Calculated properties

Formula & System & Functional & Remark & Nuclear quadrupole coupling constant C_Q of ¹⁷O [MHz] \\
\hline
amorphous InGaZnO4 & O atom (bonded to 1 In and 2 Ga; 2.71 Å from the defect) at interstitial H (charge -1; as a hydroxyl; nearest metals Ga at 2.2 Å, Zn at 2.4 Å, Ga at 2.4 Å, In at 2.9 Å and Ga at 3.0 Å) & LAK on r²SCAN geometries & such values missed their lab check; a learned potential made the glass; metals trap two of the electrons, and in HSE06 such forms are almost never as stable as charge +1; includes a lasting rearrangement of the glass & 4.06 \\